{"formula": "a-InGaZnO₄", "case": "O atom (bonded to 1 Ga and 3 Zn; 3.75 Å from the defect) at an O vacancy holding one H (charge -1; as H on metal; the missing O was bonded to 1 In and 3 Zn; nearest metals In at 1.4 Å, Zn at 2.2 Å, Zn at 2.4 Å, Zn at 3.0 Å and In at 3.2 Å)", "xc": "LAK on r²SCAN geometries", "remark": "such values missed their lab check; a learned potential made the glass; metals trap two of the electrons, and in HSE06 such forms are almost never as stable as charge +1; includes a lasting rearrangement of the glass; the sign means little, as η is near 1", "¹⁷O NMR quadrupolar coupling parameter C_Q [MHz]": 3.40}
{"formula": "a-InGaZnO (In:Ga:Zn = 5:1:6)", "case": "O atom (bonded to 4 In; 2.90 Å from the defect) at interstitial H (charge -1; as H on metal; nearest metals In at 1.9 Å, In at 1.9 Å, In at 2.8 Å, Zn at 3.0 Å and Zn at 3.2 Å)", "xc": "HSE06 on r²SCAN geometries", "remark": "such values missed their lab check; a learned potential made the glass; usually not the lowest form at this charge", "¹⁷O NMR quadrupolar coupling parameter C_Q [MHz]": 2.65}
{"formula": "amorphous In-Ga-Zn oxide (In:Ga:Zn = 10:1:1)", "case": "O atom (bonded to 4 In at 2.11 to 2.44 Å), defect-free, quenched sample 3", "xc": "LAK on r²SCAN geometries", "remark": "such values missed their lab check; a learned potential made the glass", "¹⁷O NMR quadrupolar coupling parameter C_Q [MHz]": 2.06}
{"formula": "a-InGaZnO (In:Ga:Zn = 2:1:1)", "case": "O atom (bonded to 3 In and 1 Zn; 2.98 Å from the defect) at an O vacancy holding two H (charge +2; as one H on metal and a hydroxyl; the missing O was bonded to 1 In, 1 Ga and 2 Zn; nearest metals In at 1.8 Å, Zn at 2.0 Å, Zn at 2.2 Å, Ga at 2.4 Å and Zn at 3.6 Å)", "xc": "LAK on r²SCAN geometries", "remark": "such values missed their lab check; a learned potential made the glass", "¹⁷O NMR quadrupolar coupling parameter C_Q [MHz]": -2.09}